Calculated properties

compound; method; remark; result
amorphous Ti89Ta11 oxide; r2SCAN+rVV10; a learned potential made the glass; "harmonic heat capacity at 500 K 0.700 J/g·K; harmonic heat capacity at 600 K 0.727 J/g·K"
a-ZrTiBiOx (Zr:Ti:Bi = 50:33:17); r2SCAN+rVV10; a learned potential made the glass; "harmonic heat capacity at 500 K 0.507 J/g·K; harmonic heat capacity at 600 K 0.523 J/g·K"
amorphous As26Si23Te51; r2SCAN+rVV10; a learned potential made the glass; "harmonic heat capacity at 500 K 0.267 J/g·K; harmonic heat capacity at 600 K 0.269 J/g·K"
W–Ta–Y amorphous alloy (58 at.% W, 37 at.% Ta and 5 at.% Y); r²SCAN; "a learned potential made the glass; some cells are partly ordered"; "harmonic heat capacity at 100 K 0.104 J/g·K; harmonic heat capacity at 150 K 0.122 J/g·K; harmonic heat capacity at 200 K 0.129 J/g·K; harmonic heat capacity at 250 K 0.133 J/g·K; harmonic heat capacity at room temperature 0.135 J/g·K; harmonic heat capacity at 400 K 0.137 J/g·K"
amorphous Ge44Sb24Se32; r2SCAN+rVV10; a learned potential made the glass; "harmonic heat capacity at 100 K 0.206 J/g·K; harmonic heat capacity at 150 K 0.244 J/g·K; harmonic heat capacity at 200 K 0.261 J/g·K; harmonic heat capacity at 250 K 0.270 J/g·K; harmonic heat capacity at room temperature 0.276 J/g·K; harmonic heat capacity at 400 K 0.281 J/g·K"
a-HfScOx (Hf:Sc = 65:35); r2SCAN+rVV10; a learned potential made the glass; "harmonic heat capacity at 100 K 0.133 J/g·K; harmonic heat capacity at 150 K 0.204 J/g·K; harmonic heat capacity at 200 K 0.260 J/g·K; harmonic heat capacity at 250 K 0.302 J/g·K; harmonic heat capacity at room temperature 0.332 J/g·K; harmonic heat capacity at 400 K 0.370 J/g·K"
a-InHfSnWOx (In:Hf:Sn:W = 47:27:19:7); r2SCAN+rVV10; a learned potential made the glass; "harmonic heat capacity at 500 K 0.381 J/g·K; harmonic heat capacity at 600 K 0.393 J/g·K"
amorphous Ge25S48Te27; r2SCAN+rVV10; a learned potential made the glass; "harmonic heat capacity at 100 K 0.218 J/g·K; harmonic heat capacity at 150 K 0.271 J/g·K; harmonic heat capacity at 200 K 0.302 J/g·K; harmonic heat capacity at 250 K 0.322 J/g·K; harmonic heat capacity at room temperature 0.334 J/g·K; harmonic heat capacity at 400 K 0.347 J/g·K"
amorphous La56Al33Zr11 oxide; r2SCAN+rVV10; a learned potential made the glass; "harmonic heat capacity at 100 K 0.185 J/g·K; harmonic heat capacity at 150 K 0.267 J/g·K; harmonic heat capacity at 200 K 0.328 J/g·K; harmonic heat capacity at 250 K 0.373 J/g·K; harmonic heat capacity at room temperature 0.405 J/g·K; harmonic heat capacity at 400 K 0.447 J/g·K"
Fe–W–Ta amorphous alloy (79 at.% Fe, 13 at.% W and 8 at.% Ta); r²SCAN; a learned potential made the glass; "harmonic heat capacity at 100 K 0.174 J/g·K; harmonic heat capacity at 150 K 0.229 J/g·K; harmonic heat capacity at 200 K 0.257 J/g·K; harmonic heat capacity at 250 K 0.271 J/g·K; harmonic heat capacity at room temperature 0.280 J/g·K; harmonic heat capacity at 400 K 0.290 J/g·K"
a-TiTaGeNbOx (Ti:Ta:Ge:Nb = 48:25:20:7); r2SCAN+rVV10; a learned potential made the glass; "harmonic heat capacity at 500 K 0.555 J/g·K; harmonic heat capacity at 600 K 0.577 J/g·K"
a-HfAlTiOx (Hf:Al:Ti = 53:39:8); r2SCAN+rVV10; a learned potential made the glass; "harmonic heat capacity at 100 K 0.134 J/g·K; harmonic heat capacity at 150 K 0.210 J/g·K; harmonic heat capacity at 200 K 0.275 J/g·K; harmonic heat capacity at 250 K 0.325 J/g·K; harmonic heat capacity at room temperature 0.363 J/g·K; harmonic heat capacity at 400 K 0.413 J/g·K"
amorphous Si15Te50S35; r2SCAN+rVV10; "a learned potential made the glass; the alloy has partly unmixed"; "harmonic heat capacity at 100 K 0.201 J/g·K; harmonic heat capacity at 150 K 0.237 J/g·K; harmonic heat capacity at 200 K 0.259 J/g·K; harmonic heat capacity at 250 K 0.274 J/g·K; harmonic heat capacity at room temperature 0.284 J/g·K; harmonic heat capacity at 400 K 0.296 J/g·K"
a-Ge–P–Se–S (23 at.% Ge, 7 at.% P, 39 at.% Se and 31 at.% S); r2SCAN+rVV10; a learned potential made the glass; "harmonic heat capacity at 500 K 0.403 J/g·K; harmonic heat capacity at 600 K 0.408 J/g·K"
W–Hf–Ni amorphous alloy (51 at.% W, 39 at.% Hf and 10 at.% Ni); r²SCAN; "a learned potential made the glass; some cells are partly ordered"; "harmonic heat capacity at 100 K 0.110 J/g·K; harmonic heat capacity at 150 K 0.128 J/g·K; harmonic heat capacity at 200 K 0.136 J/g·K; harmonic heat capacity at 250 K 0.140 J/g·K; harmonic heat capacity at room temperature 0.142 J/g·K; harmonic heat capacity at 400 K 0.144 J/g·K"
a-ZnHfZrInOx (Zn:Hf:Zr:In = 56:24:11:9); r2SCAN+rVV10; a learned potential made the glass; "harmonic heat capacity at 100 K 0.178 J/g·K; harmonic heat capacity at 150 K 0.255 J/g·K; harmonic heat capacity at 200 K 0.314 J/g·K; harmonic heat capacity at 250 K 0.356 J/g·K; harmonic heat capacity at room temperature 0.386 J/g·K; harmonic heat capacity at 400 K 0.424 J/g·K"